First-principles data

Calculations on MgIr2Al (P4/mmm) with DFT (r2SCAN) yield a phonon-limited resistivity at 300 K along the best direction in r2SCAN of 2.09 μΩ cm, a ratio of the highest to the lowest resistivity by direction in r2SCAN of 1.09, a phonon-limited resistivity at 77 K by Ziman's formula of 0.34 μΩ cm, a rise of the phonon-limited resistivity with temperature at 300 K in r2SCAN of 0.37 % per K, a Drude lifetime of the electrons at 300 K in r2SCAN of 43.6 fs and a plasma energy in r2SCAN of 7.23 eV.
Calculations on NaCuO (Cmcm) with hybrid DFT (HSE06) yield a calculated band gap of 2.4 eV.
With DFT-PBEsol, we obtain for L21 Cu2ZrIn a logarithmic mean energy of the phonons that couple of 13.1 meV and a product of λ and the phonons' mean square energy of 72 meV².
Calculations on KMo2SbO8 (P-1) with DFT (r2SCAN) yield a volume of 16 Å³/atom.
With DFT (r2SCAN), we obtain for Li3SrAlTe4 (P-43m) a net magnetic moment of 0.0 μB/atom.
Calculations on 1T-HfS2 with r2SCAN+rVV10 yield a lowest optical vibration at Γ of 158 cm⁻¹, a highest vibration at Γ, with the longitudinal shift of 335 cm⁻¹ and a mean frequency of the polar vibrations of 159 cm⁻¹.
With DFT (r2SCAN), we obtain for ThB2C2 (P4/mbm) a net magnetic moment of 0.0 μB/atom.
With r2SCAN+D4, we obtain for Li2BiO2(OH) (P21/m) a formation energy of -1.6 eV/atom.